First-principles data

r2SCAN+rVV10 gives selenium substituting for tellurium in tellurium dioxide (TeO₂) [C2/c] (1 in every 8 substituted) a substitutional energy of 1.37 eV.
r2SCAN meta-GGA gives Ru substituting for Co in Rh4CoAl5 [P4/mmm] (1 in 4) (remark: doubtful) a total magnetization of the cell of 0.623 Bohr magnetons and a largest on-site spin moment of 0.955 Bohr magnetons.
r2SCAN meta-GGA predicts that In1 Mg1 Sr3 (001) [Cmcm] (film thickness 8.7 Å) has a calculated band gap of 0.00 eV.
DFT (PBEsol) gives K2 Nb1 O4 Rb1 (100) [I4̄2m] (film thickness 11.8 Å) a surface energy γ of 0.35 J m⁻².
HSE06 hybrid DFT gives Ge4 Se3 Te1 [R3̄m] (remark: doubtful: the gap is so narrow that the bands may be inverted) an effective mass of electrons of 0.24 m_e.
WC gives the (100) surface of Zr6B2CS3 [C2/m] (22.5 Å film) a work function φ of 3.46 eV.
r2SCAN meta-GGA predicts that Ba4SiCl4 [C2/m] has a length of lattice vector a of 15.63 Å, a lattice parameter b of 4.734 Å and a c-axis length of 11.57 Å.
HSE06 hybrid DFT predicts that K1 Sb1 Sr1 [P6₃/mmc] has a calculated minimum vertical band gap of 1.063 eV.
PET-OMat-S (machine-learned potential) predicts that Mg1 Se3 Zn2 [I4̄m2] has an enthalpy of formation of -0.88 eV per atom.
rev-vdW-DF2 predicts that Ba1 Ca1 Sr4 (101) [P4/mmm] (film thickness 13.3 Å) has a mean density of states in a window of roughly ±0.2 eV centred on EF of 1.395 states/eV per atom.
DFT (PBEsol) gives MgHgI2 [R-3m] a volume per atom of 40.8 Å³ per atom.
DFT (PBEsol) gives Cu3 Ir1 Ni1 Ta1 [R3m] a volume per atom of 12.3 Å³ per atom.
PET-OMAD-S (machine-learned potential) predicts that CdHg2Zn2Se5 [Imm2] (remark: without LO-TO splitting) has a highest Γ-point phonon frequency of 212 cm⁻¹.
r2SCAN+SOC gives zinc substituting for gallium in Ga1 Rh1 Ru1 Ta1 [I4̄m2] (1 in every 8 substituted) a mean density of states in a window of roughly ±0.4 eV centred on EF of 0.311 states/eV per atom.
r2SCAN meta-GGA predicts that silicon substituting for aluminum (next to 9 Al and 3 Cr) in Al8 Cr5 [R3m] (1 in every 16 substituted) (remark: doubtful: the cells may be in different spin or electronic states, so their differences needn't come from the stated change) has a length of lattice vector a of 12.82 Å, a c-axis length of 7.875 Å and an atomic volume change ΔΩ/Ω0 of -3.108 %.
r2SCAN+D3(BJ) gives a neutral Se-on-Au antisite in K3AuSe2 [R-3c] (24-atom cell, from the pure elements) (remark: doubtful: it includes the strain energy of another functional's geometry) a formation energy E_f of 0.83 eV.
HSE12s gives Sn2Se3Te [Pmn21] (remark: doubtful: the gap is so narrow that the bands may be inverted) an effective mass of electrons of 0.25 m_e.
DFT (PBEsol) gives SrZnB2O5 [C2] a calculated maximum gap around the Fermi energy of 3.619 eV and a calculated E_LUMO − E_HOMO of 3.619 eV.
DFT (PBEsol) predicts that Cr1 Ga1 Ir1 Ru1 [F4̄3m] (remark: not the ground state) has a volume per atom of 13.3 Å³ per atom.
vdW-DF2 predicts that a neutral oxygen vacancy (site 2 of 4) in ferric arsenate (FeAsO₄) [P1̄] (simulation box of 36 atoms) has a total magnetization of the cell of 0.001 Bohr magnetons and a largest on-site spin moment of 3.886 Bohr magnetons.
r2SCAN+rVV10 gives antimony substituting for selenium in plumboselite (Pb₃SeO₅) [Cmc2₁] (1 in every 4 substituted) a total magnetization of the cell of 1 Bohr magnetons and a largest on-site spin moment of 0.195 Bohr magnetons.
DFT (PBEsol) gives bismuth ferrite (BiFeO₃) [R3̄] a length of lattice vector a of 5.221 Å and a c-axis length of 18.10 Å.
HSE06 hybrid DFT gives neutral antisite germanium on the scandium sublattice (next to 3 As and 3 Te) in As2 Ge1 Sc6 Te3 [P1̄] (relative to the pure elements, supercell of 36 atoms) (remark: doubtful: it includes the strain energy of another functional's geometry) a formation energy E_f of 3.10 eV.
HSE06 hybrid DFT gives Mg2 S2 Te3 Zn3 (112̄0) [R3m] (film thickness 8.4 Å) a CBM depth below vacuum of 3.16 eV.